HSE06 gives zirconium substituting for aluminum next to hafnium substituting for aluminum in wurtzite AlN in P63mc (charge -1, spin 1/2, about Cs symmetry, nucleus: Al with 4 N at 1.80 to 1.92 Å, 3.22 Å from the atom with the most spin, mean of 2 alike) a ²⁷Al quadrupolar coupling constant of -4.96 MHz, an asymmetry parameter η of 0.63, an atomic spin population (Voronoi partitioning) of 0.006 electrons, an atomic s spin population ρ_s (PAW sphere) of 0.003 electrons, a p-orbital spin population in the atom's PAW sphere of 0.002 electrons and a N_d↑ − N_d↓ in the atom's PAW sphere of 0.001 electrons.